Computed values

r2SCAN run on heavily Se-doped ZnO (P6₃mc) at a doping level of 5.9×10²⁰ cm⁻³ (1.39% of O replaced), neutral dopants in a periodic supercell, undoped r2SCAN lattice parameters, without SOC (remark: the same calculation in HSE06 missed its lab check; other states lie between the host-like edges) finished: theoretical change in the band gap on doping (between the host-like band edges) = 0.010 eV
RPBE ΔSCF on r2SCAN+rVV10 geometries run on gaseous N,N'-diisopropylformamidine (HiPr-fmd), N atom (bonded to 2 C), in the isolated-molecule limit finished: core-level N 1s binding energy (from the vacuum level, calibrated to one measured line) = 402.97 eV, core-level N 1s binding-energy shift (relative to N bonded to 3 H in gaseous NH3) = -2.55 eV
rev-vdW-DF2 run on WF₅ on tetragonal WSi₂(112) with Si termination (remark: some starts fell apart, so it may be short-lived) finished: shortest bond from adsorbate W to surface Si = 2.54 Å, shortest bond from adsorbate W to surface W = 3.12 Å, shortest bond from adsorbate F to surface Si = 1.70 Å, longest W-F bond length within the adsorbate = 2.42 Å
DD-PBE0 run on H_i defect in amorphous In-Ga oxide, cation ratio In:Ga = 1:5 (remark: a learned potential made the glass; not checked against measurements) finished: standard deviation over samples of the transition level (+1/-1, between each charge's most stable site, counting only the hydride at -1) = 0.19 eV, standard deviation over samples of the transition level (+1/-1, between each charge's most stable site) = 0.20 eV